Computed values

- ZnBeTe₂ [No. 122]: r2SCAN+rVV10 energy change ΔE on separating out solid tellurium 0.90 eV per Te atom, mass of tellurium liberated in step 1 relative to initial sample mass 38.7 %
- Bi₂MgTe₄ [No. 166]: r2SCAN+rVV10 (remark: the crystal is unstable) energy change ΔE on separating out solid tellurium 0.38 eV per Te atom